DFT results

HgMg₄ZnS₄Se₂ (space group Cm, monoclinic) by PBE => mh* (harmonic average over directions) 0.574 m0, HgZn₅S₄Se₂–HgMg₅S₄Se₂ mixing energy (Cm endmembers as reference) 9.979 meV per atom